Computed values

| Compound | Symmetry | Functional | Imaginary part of the film's refractive index at 365 nm | Real part of the film's complex refractive index at 365 nm |
|---|---|---|---|---|
| cubic NiSbTi | F-43m, no. 216 | r2SCAN, with independent particles | 2.41 | 3.08 |